Calculated properties

We ran PBEsol on HSE06 geometries on Ba substituting for Zr (BaZr) in monoclinic zirconium dioxide in P2₁/c (charge -1, spin 1/2, about C1 symmetry, nucleus: Zr with 7 O at 2.05 to 2.23 Å, 2.19 Å from the atom with the most spin) (remark: this charge is never the stable one; the isotropic part lacks core polarization) and found that its anisotropic component (A∥ − A_iso)/2 of the ⁹¹Zr hyperfine tensor is 0.23 MHz.